DFT results

Formula & Space group & Case & Theory & Remark & Result \\
\hline
MgO & Fm-3m & Ga on Mg's site next to Ti on Mg's site, charge -1, spin 1, about C2v symmetry, nucleus: O with 5 Mg at 2.05 to 2.15 Å and 1 Ga at 2.18 Å, 4.56 Å from the atom with the most spin, mean of 2 alike & r²SCAN on HSE06 geometries & in a test radical the isotropic part was over 25% off the all-electron value & isotropic ¹⁷O hyperfine coupling a 7.76 MHz; axial ¹⁷O hyperfine coupling b (A∥ = a + 2b) 0.74 MHz \\
hydroxylated wurtzite ZnO(10-10), with 3.0 terminal OH, 3.0 bridging OH and 3.0 H2O per nm² & - & reaction O-H* + ZrCp(NMe2)3 → O-Zr(C5H5)(NMe2)2* + HNMe2 (first ligand exchange), 1.34 nm² cell & HSE06-D3(BJ)//r²SCAN+rVV10 & r2SCAN+rVV10 missed its lab check on barriers; a higher saddle may lie on the way; the saddle covers only a later part of the step; the saddle may be that of another motion & activation barrier (from the start of the path) 0.41 eV; transition-state energy (relative to the separated reactants) -1.00 eV; overall barrier (largest rise from any state to a later one, desorption included) 0.41 eV \\